DFT results

We ran r²SCAN on Si substituting for As at the Ga core of the full 60° dislocation in gallium arsenide in No. 216 (Burgers vector 1/2⟨110⟩, line along ⟨110⟩, glide plane (111), core structure: glide set, with a 5/7 ring and a single period, one defect per 16.0 Å of line) and found that its distance from Si to its nearest atom (in the bulk, charge -1) is 2.37 Å and its Löwdin charge of Si (in the bulk, charge -1) is -0.07 e.